DFT-PBEsol gives a (112)-oriented surface of Rh3Ni (space group I4/mmm) an E_vac − EF of 5.27 eV. DFT-r2SCAN gives a (11-20)-oriented surface of Pt4Zr3 (space group R-3) an E_vac − EF of 4.09 eV. DFT-r2SCAN gives a (10-12)-oriented surface of Nb10Ge7 (space group P-31m) an E_vac − EF of 3.86 eV. DFT-r2SCAN gives a (110)-oriented surface of Mg2Sc6C (space group Fm-3m) an E_vac − EF of 3.38 eV. DFT-r2SCAN predicts that a (10-10)-oriented surface of Ru3Zr3Ge2B (space group P-62m) has an E_vac − EF of 4.12 eV. DFT (LDA) gives the (10-11) surface of Ir3Si2 (space group P-3m1) an E_vac − EF of 5.37 eV. DFT-r2SCAN predicts that the (21-32) surface of BaPd5 (space group P6/mmm) has an E_vac − EF of 3.81 eV. DFT-r2SCAN predicts that a (311)-oriented surface of Au5Cu7 (space group C2/m) has an E_vac − EF of 4.97 eV.